{"formula": "orthorhombic PbGdCuS₃", "sg": "#63", "xc": "DFT (r2SCAN)", "net magnetization [μ_B/atom]": 0.0}